Calculated properties

1. 1T-TiS2 (space group P-3m1), Sn substituting for Ti, 1 in 9: MACE-MPA-0+D3(BJ) (machine-learned potential) substitution energy 3.3 eV
2. Sn3PtS4Se4 (space group P3m1), Ga substituting for Sn (site 1 of 3), 1 in 9: SG4 (remark: doubtful: it includes the strain energy of another functional's geometry) substitution energy 0.4 eV
3. Cs4Cl3Br (space group Cmmm), Se substituting for Cl (site 2 of 2), 1 in 12: DFT-PBEsol substitution energy 3.4 eV
4. Mg₂PdO₄ (space group Imma, No. 74), calcium substitutional on magnesium (6-fold site), substitution level 1/16: hybrid DFT (HSE06) (remark: doubtful: it includes the strain energy of another functional's geometry) substitution energy 0.4 eV
5. CdB₂GeO₆ (space group R-3, No. 148), bismuth substitutional on cadmium, substitution level 1/4: LAK (remark: doubtful: it includes the strain energy of another functional's geometry) substitution energy 3.3 eV
6. wurtz-kesterite Ag₂ZnSiS₄, arsenic substitutional on sulfur (site 2 of 4), substitution level 1/16: PET-OMat-S (machine-learned potential) substitution energy 1.7 eV
7. KCuZrSe₃ (space group Cmcm, No. 63), bismuth substitutional on selenium (3-fold site), substitution level 1/18: PET-OMAD-S (machine-learned potential) substitution energy 2.6 eV
8. orthorhombic perovskite calcium zirconium oxide, tantalum substitutional on calcium, substitution level 1/8: PET-OMat-S (machine-learned potential) substitution energy 5.4 eV
9. clinopyroxene magnesium metagermanate, calcium substitutional on magnesium (site 2 of 2), substitution level 1/8: DFT-PBEsol substitution energy -0.6 eV
10. Zr₅FeSb₃ (space group P6₃/mcm, No. 193), nickel substitutional on iron, substitution level 1/4: DFT (r2SCAN) (remark: doubtful) substitution energy -0.9 eV
11. Ta₃AlC₂ MAX phase, germanium substitutional on carbon, substitution level 1/16: DFT-PBEsol substitution energy 4.7 eV
12. Al₃B₃As₄Sb₂ (space group P3m1, No. 156), tellurium substitutional on arsenic (site 2 of 4), substitution level 1/12: DFT (LDA) (remark: doubtful: it includes the strain energy of another functional's geometry) substitution energy 0.8 eV
13. RbTlI2 (space group R3m), Pb substituting for Tl, 1 in 7: hybrid DFT (HSE06) substitution energy 1.8 eV
14. Ga₃Bi (space group P6₃/mmc, No. 194), antimony substitutional on bismuth, substitution level 1/6: DFT-PBEsol (remark: doubtful) substitution energy -0.1 eV
15. Ti₅Te₄ (space group I4/m, No. 87), copper substitutional on titanium (12-fold site), substitution level 1/15: SevenNet-0 (machine-learned potential) substitution energy 0.8 eV
16. Y2Co12P7 (space group P-6), Se substituting for P (site 1 of 3), 1 in 14: DFT (r2SCAN) substitution energy 1.7 eV